DFT results

We ran DFT (r2SCAN) on ordered TiGe0.25Si1.75 (I2_12_12_1) (300 K) and found that its cubic forces at classical thermal displacements percent of harmonic is 15, its four phonon percent of heat carrying phonons scattering is 5 and its tunnelling percent of conductivity is 4.
When tetragonal Fe2B (I4/mcm) is calculated with DFT (PBEsol), the plasma energy (carriers by spin, majority) is 3.2 eV, the states at Fermi level (carriers by spin, majority) is 0.35 per eV per atom, the electron phonon coupling lambda (carriers by spin, majority) is 0.22, the transport electron phonon coupling (carriers by spin, majority) is 0.23, the plasma energy (carriers by spin, minority) is 3.3 eV and the states at Fermi level (carriers by spin, minority) is 0.49 per eV per atom.